PBEsol gives Ti6ZrMoC4 [R3m] a ΔH_f of -0.63 eV per atom.